Simulation summary

formula  symmetry  functional  maximum squared thickness-shear coupling factor [%]  maximum clamped-film piezoelectric constant e_31,f [C/m2]  largest energy harvesting figure of merit e_31,f²/ε [GPa]
C16H8O10V2  I4122  r²SCAN+rVV10 and HSE06  0.2  0.04  0.08
rhombohedral Cu₃TaTe₃Se  R3m, #160  r²SCAN+rVV10 and r²SCAN  0.6  0.14  0.26
hexagonal Ho₃CuSiS₇  P6₃, #173  r2SCAN  18.9  1.49  12.5
orthorhombic SrLaAl₃O₇  Cmm2, #35  r2SCAN  4.5  0.62  4.0
tetragonal Zr₂RuPtSb₂  I4̄2d, #122  r2SCAN  1.0  0.49  1.2
orthorhombic GaAlO₃  Pna2₁, #33  r2SCAN  4.0  1.15  10.0
ZnBe2S3  Fdd2  r2SCAN  0.2  0.09  0.1
monoclinic BiSiF₇  P2₁, #4  r2SCAN  3.6  0.24  0.57
monoclinic LuFe₂O₄  Pm, #6  r²SCAN+U and HSE06  16.2  3.19  24.5
orthorhombic Ba₂MgZrS₅  Cmc2₁, #36  r²SCAN+rVV10 and r²SCAN  1.1  0.37  1.1
monoclinic Ga₄SnSe₇  Pc, #7  r²SCAN+rVV10 and r²SCAN  0.5  0.24  0.29
tetragonal AgCd₂AlSe₄  I4̄2m, #121  r²SCAN+rVV10 and r²SCAN  4.3  0.31  1.2